Computed values

* CsRb2SbCl6 [No. 146]: r2SCAN+rVV10 shifted to the HSE06 gap refractive index at long wavelengths 1.73, electronic permittivity 3.01, refractive index at 589 nm 1.78, birefringence at long wavelengths 0.022, birefringence at 589 nm 0.025, Abbe number 20
* Ga2Te5 [No. 36]: r2SCAN+rVV10 electron mass within layers 0.29 m_e, electron density of states mass 0.86 m_e, effective density of conduction states at 300 K 2e+19 per cm³, distance to the next conduction band 0.00 eV, hole mass 0.49 m_e, hole mass within layers 0.45 m_e
* C13H11BrO2 [No. 4]: r2SCAN+rVV10 electron effective mass 10.00 electron masses
* SrCa7Mn7TiO23 [P1]: r2SCAN+U states at the Fermi level 0.080 per eV per atom
* NH4I [No. 129]: r2SCAN+rVV10 electron mass (in the ab plane) 0.30 m_e, electron mass (along c) 0.33 m_e
* C2H9N9O [No. 2]: r2SCAN+rVV10 formation energy -0.1 eV per atom
* La3Rh2Zn9 [No. 71]: r²SCAN unscreened plasma energy of free electrons 3.43 eV, least unscreened plasma energy over polarisations 2.67 eV, lowest plasmon 12.84 eV, plasmonic quality −ε1/ε2 at 633 nm 0.57, sunlight absorbed by an opaque piece 34 %, daylight through a 10 nm film 29 %
* PdV2O6 [C2/m]: r2SCAN shifted to the HSE06 gap calculated onset above band gap 0.18 eV, onset of direct absorption at 10 per μm 1.93 eV, direct absorption at 589 nm 8.4 per μm, efficiency of an ideal solar cell 0.5 μm thick by direct absorption 23.8 %
* Tl2UBr6 [P-1]: r2SCAN+rVV10 sizes of spin moments (with spin-orbit coupling, U) 1.83 μB, net spin moment (with spin-orbit coupling) 1.90 μB per formula unit
* Cs3Ba4(CO3)3F5 [No. 186]: r2SCAN shifted to the HSE06 gap refractive index at long wavelengths 1.60, electronic permittivity 2.57, refractive index at 589 nm 1.62, birefringence at long wavelengths 0.028, birefringence at 589 nm 0.030, Abbe number 69
* La2Au3Zn6 [P-62m]: r²SCAN (remark: metallic, and in good metals electrons carry most of the heat) bulk over shear modulus 4.44, longitudinal sound speed 3.27 km/s, transverse sound speed 1.36 km/s, mean sound speed 1.54 km/s, Debye temperature 169 K, minimum lattice thermal conductivity 0.45 W/(m K)
* TlBa2Cr2F11 [No. 139]: r2SCAN+U electrons per atom (filled shells, Tl 6s) 2.0, band centre from the valence band top (filled shells, Tl 6s) -2.42 eV, electrons per atom (filled shells, Tl 6p) 0.3, band centre from the valence band top (filled shells, Tl 6p) -3.66 eV, electrons per atom (filled shells, Ba 5p) 5.9, band centre from the valence band top (filled shells, Ba 5p) -10.49 eV
* Ta4CoNi [No. 97]: r²SCAN resistivity times mean free path along worst axis 12.3 ×10⁻¹⁶ Ω m²
* BaSrCu2As2 [No. 164]: r²SCAN states at the Fermi level per eV per atom of its element (Ba 5d) 0.19, states at the Fermi level per eV per atom of its element (Sr 4d) 0.040, states at the Fermi level per eV per atom of its element (Cu 3d) 0.013, states at the Fermi level per eV per atom of its element (As 4s) 0.00, states at the Fermi level per eV per atom of its element (As 4p) 0.031
* Er2Ti3Si4 [No. 92]: r²SCAN plasma frequency 1.72 eV, rms Fermi velocity 1.82 ×10⁵ m/s, resistivity times mean free path 32.4 ×10⁻¹⁶ Ω m², lowest plasma frequency 1.30 eV, highest plasma frequency 1.90 eV, resistivity times mean free path along best axis 27.2 ×10⁻¹⁶ Ω m²
* MgFeCl5 [C2/c]: HSE06 sizes of the largest moments within atomic spheres (Fe) 3.94 μB, sizes of the largest moments within atomic spheres (Cl) 0.14 μB
* SrRuSn2 [No. 11]: r²SCAN reflectance (450 nm) 41 %, reflectance (550 nm) 49 %, reflectance (633 nm) 48 %, reflectance (650 nm) 49 %
* ZrCrMn [No. 74]: r²SCAN permittivity at 633 nm (ε1) 3.5, permittivity at 633 nm (ε2) 24
* Y2ZnAl3 [No. 69]: r²SCAN elastic constant (C11) 93.6 GPa, elastic constant (C12) 48.0 GPa, elastic constant (C13) 48.1 GPa, elastic constant (C22) 176 GPa, elastic constant (C23) 34.2 GPa, elastic constant (C33) 180 GPa
* LaNiAs2 [I-4m2]: r²SCAN mean Bader charge (La) 1.59 e, mean Bader charge (Ni) -0.16 e, mean Bader charge (As) -0.71 e
* Gd3Sb5O12 [No. 217]: r²SCAN effective density of valence states at 300 K 8.5e+20 per cm³, distance to the next valence band of its spin 0.00 eV, distance to the valence top of the other spin 0.01 eV
* Sr2Cu2Sn [No. 71]: r²SCAN absorption of a small sphere in water (400 to 700 nm) 23 μm²/μm³, absorption of a small sphere in water (700 to 1350 nm) 4.2 μm²/μm³
* HfNb2Mo [No. 71]: r²SCAN interband ε2 (0.5 eV) 74, interband ε2 (0.75 eV) 38, interband ε2 (1 eV) 29, interband ε2 (1.25 eV) 29, interband ε2 (1.5 eV) 25, interband ε2 (2 eV) 24
* Cd2Ru(CN)6 [P-31m]: r²SCAN calculated least direct gap 3.17 eV
* Ag2CdSiTeSe3 [No. 8]: r2SCAN+rVV10 shear modulus 13.5 GPa, Young's modulus 37.0 GPa, Poisson ratio 0.37, density 5.64 g/cm³, hydrostatic bulk modulus 47.6 GPa, universal anisotropy index 0.72
* Y3Cu3Si [No. 12]: r²SCAN mean Bader charge (Y) 1.57 e, mean Bader charge (Cu) -1.19 e, mean Bader charge (Si) -1.12 e
* Sr3Ga2NbO9 [No. 164]: r²SCAN largest spin moment within a sphere 0.25 μB
* Ba2CuZn6Al [No. 166]: r²SCAN plasma frequency 3.12 eV, rms Fermi velocity 4.18 ×10⁵ m/s, resistivity times mean free path 22.2 ×10⁻¹⁶ Ω m², lowest plasma frequency 2.94 eV, highest plasma frequency 3.20 eV, resistivity times mean free path along best axis 21.9 ×10⁻¹⁶ Ω m²
* AgAu2PS4 [No. 23]: r2SCAN+rVV10 field gradient Vzz (Ag) -5.81 ×10²¹ V/m², field gradient's asymmetry (Ag) 0.75, field gradient Vzz (P) -0.51 ×10²¹ V/m², field gradient's asymmetry (P) 0.28, field gradient Vzz (S) 16.5 ×10²¹ V/m², field gradient's asymmetry (S) 0.60
* cation-ordered rock salt Li3NbO4: r²SCAN elastic constant (C11) 156 GPa, elastic constant (C12) 78.3 GPa, elastic constant (C44) 90.5 GPa
* Tl2AmP2S7 [No. 12]: r2SCAN+rVV10 calculated least direct gap 0.45 eV, calculated band gap with spin-orbit coupling 0.28 eV
* Rb2HgPtBr6 [No. 225]: r2SCAN+rVV10 wavelength (dip in reflectance) 570 nm, reflectance (dip in reflectance) 17 %